DFT results

* Mn-Ni compound MnNi2 in I41/amd: DFT-r2SCAN ΔHf -0.2 eV per atom
* Co-Ni compound CoNi2 in Cmcm: DFT-r2SCAN ΔHf 0.0 eV per atom